First-principles data

| Formula | Space group | Functional | Compression modulus [GPa] |
|---|---|---|---|
| GeMn2V | Fm-3m | r²SCAN | 109 |
| AlLiO8Se2 | P-4 | r²SCAN | 15 |